Calculated properties

- CdS (space group P-6m2): PBE+D3(BJ) E − E_ZB 260.7 meV per atom
- 6H-SiC (space group P63mc), started as P63mc (form 2): LDA (remark: doubtful: it includes the strain energy of another functional's geometry) E − E_ZB -1.01 meV per atom
- wurtzite GaP: LDA (remark: doubtful: it includes the strain energy of another functional's geometry) E − E_ZB 9.59 meV per atom
- wurtzite ZnO (space group P6₃mc): r2SCAN+D3(BJ) E − E_ZB -8.57 meV per atom